Computed values

1. In_Al near the a-Al₂O₃/a-In₃GaZn₂O₈ interface, 0.3 Å deep in the a-Al₂O₃ layer measured from interface 1, bonded to 4 O: TASK (remark: one site in one model; shallow levels aren't counted) stable charge state across the a-In₃GaZn₂O₈ band gap 0.00 e